{"compound": "ordered Zr0.25Ti0.75O2", "space_group": "Pm, #6", "system": "+2% [100] uniaxial strain, lateral dimensions fixed", "method": "PBEsol", "mean nearest-neighbour distance [Å]": 1.865, "minimum first-shell coordination distance d_min of Zr [Å]": 1.945, "maximum first-shell bond length around zirconium [Å]": 2.157}
{"compound": "In2GaAlN4", "space_group": "P3m1", "system": "+1.5% biaxial strain in the (11-20) plane, other dimensions held", "method": "PBE", "mean nearest-neighbour distance [Å]": 2.011, "minimum first-shell coordination distance d_min of In [Å]": 2.138, "maximum first-shell bond length around indium [Å]": 2.237}
{"compound": "PtSe", "space_group": "P4_2/mmc, #131", "system": "lattice fixed to that of PtS", "method": "r2SCAN", "mean nearest-neighbour distance [Å]": 2.321, "average distance from the Se site to its 4 nearest neighbors [Å]": 2.321}
{"compound": "ordered Mg0.5Cd0.5SnO3", "space_group": "R3, #146", "system": "+4.5% [0001] uniaxial strain, lateral dimensions fixed", "method": "r2SCAN", "mean nearest-neighbour distance [Å]": 2.087, "minimum first-shell coordination distance d_min of O [Å]": 2.056, "maximum first-shell bond length around oxygen [Å]": 2.281}